{"compound": "regular near-interface C-C bond in SiO2/polar-face 4H-SiC (model 4)", "system": "1.1 Å inside 4H-SiC from interface 1, SiO2/4H-SiC on the (0001) Si face", "method": "HISS", "remark": "one site in one model; a metastable level in HSE06; the defect moves or rebonds away from this site; the same calculation in HSE06 missed its lab check", "+2/+1 CTL referenced to the 4H-SiC VBM [eV]": 1.22}